DFT results

crystal; space group; system; method; electron band mass [m0]
AlGeSi2Te; R-3m, no. 166; -; r²SCAN+rVV10, without spin-orbit coupling, over all directions; 0.45
NaSbSe2; Fd-3m; carriers: both; HSE06 with spin-orbit coupling where it matters, over all directions; 0.29